DFT results

compound  system  method  remark  result
carbon on the oxygen site with added hydrogen near the interface of a-Al2O3 on a-InGaZn4O7  a-Al2O3 side of interface 1, d = 0.3 Å  HISS  one site in one model; not checked against measurements  energy gain on capture of a free H atom (positive if bound) without change of the charge state +1 3.18 eV; energy gain on capture of a free H atom (positive if bound) without change of the charge state 0 2.46 eV; energy gain on capture of a free H atom (positive if bound) without change of the charge state -1 3.87 eV
N dangling bond (two Si back-bonds) carrying added H in the interface region of Si3N4 on polar Al0.25Ga0.75N  5.4 Å on the a-Si3N4 side of interface 1, Al0.25Ga0.75N(0001) metal face  HISS  one site in one model; a lower structure may be missing; not checked against measurements  hydrogen binding energy referenced to the isolated atom (Fermi energy at the center of the Al0.25Ga0.75N bandgap, positive if favorable) 4.89 eV; Eb vs. free H atom (EF = Ec of Al0.25Ga0.75N, > 0 if bound) 2.68 eV
an O vacancy with added H near the interface of amorphous SiO2 on monolayer MoS2  1.8 Å into the amorphous SiO2 from interface 1  HSE06+D3(BJ)  one site in one model; includes a wider rearrangement of the stack; the passivant doesn't stay bonded at the defect; not checked against measurements  energy gain on capture of a free H atom (positive if bound) without change of the charge state +2 0.77 eV
a Si vacancy with added H near the interface of Si4O5N2 on Si(001)  3.4 Å into the Si from interface 1  r²SCAN  one site in one model; a nearby site is lower; a lower state of another sort isn't counted; a broken-symmetry spin state; not checked against measurements  energy gain on capture of a free H atom (positive if bound) without change of the charge state 0 3.29 eV; hydrogen binding energy referenced to the free atom for a Fermi level at the silicon valence band edge (positive when bound) 3.29 eV; binding energy relative to an isolated H atom with the Fermi level at Si midgap (positive = bound) 3.29 eV